[GGA-PBEsol] Cd3Zn4S3Te4 [R3m], Bi substituting for S (site 2 of 3), 1 in 9 (remark: doubtful: it relaxed to a cell whose proportions differ from the given one's by over 8%): substitution energy = 2.48 eV
[DFT-LDA] zinc molybdate, Cd dopant on a Zn site (Cd_{Zn}) in a sheet, 1 in 6 (remark: doubtful): electron affinity = 4.93 eV
[optB86b-vdW] rhombohedral magnesium copper selenide (MgCu₂Se₂) [R-3m, rhombohedral], (11-20) surface plane, 3.9 Å film: calculated band gap = 1.33 eV
[MACE-MPA-0+D3(BJ) (machine-learned potential)] triclinic SnGe₂SiTe₂S₆ [P1, triclinic]: transverse speed of sound in a polycrystal = 1.943 km/s, elastic Debye temperature = 216.7 K